formula; case; theory; remark; lower limit of log10 of the uptake rate on Cu(111) over that on Ta2O5 (150 °C); lower limit of log10 of the uptake rate on Cu(111) over that on Ta2O5 (250 °C); lower limit of log10 of the uptake rate on Cu(111) over that on Ta2O5 (350 °C); upper limit of log10 of the uptake rate on Cu(111) over that on Ta2O5 (150 °C); upper limit of log10 of the uptake rate on Cu(111) over that on Ta2O5 (250 °C); upper limit of log10 of the uptake rate on Cu(111) over that on Ta2O5 (350 °C)
bare Cu(111) as against amorphous Ta2O5 with 4.7 × 10¹⁴ OH/cm²; "initial uptake of HfCl4 after the inhibitor pyridine (100 Pa; a layer with a one-molecule gap in each cell wherever it stays), at 10 Pa precursor"; transition-state theory on r2SCAN+rVV10 (no better than guessing on published processes); "this method missed its lab check on sticking probabilities; first steps on ideal surfaces, not a film's selectivity; one patch of a glass that a learned potential made; the limits are for a further step that takes 1 s or no time; the slab has a lower form; this approach missed its lab check on selectivity; uptake on Cu(111) is rough; uptake on Ta2O5 may be too high"; -7.9; -9.4; -7.2; 0.0; 0.0; 0.0